{"formula": "Cd2Be2S3Se", "sg": "R3m", "case": "-0.5% uniaxial strain along [1-100]", "xc": "sX-LDA", "calculated energy band gap [eV]": 2.2}